Computed values

* ScZr2In3 [Cmmm], (100) surface, 8.8 Å film: vdW-DF-cx density of electronic states g(E) within roughly 0.2 eV on either side of the Fermi level 0.956 states/eV per atom
* NiSn5Y3 [P-62m, no. 189], (10-10)-oriented surface, 6.6 Å thin film: HSE06 density of electronic states g(E) within roughly 0.2 eV on either side of the Fermi level 0.341 states/eV per atom